{"formula": "orthorhombic TaW", "sg": "Cmmm", "xc": "RPBE", "density of electronic states g(E) within roughly 0.2 eV on either side of the Fermi level [states/eV per atom]": 0.719, "mean Fermi velocity ⟨vF⟩ [10⁵ m/s]": 6.553}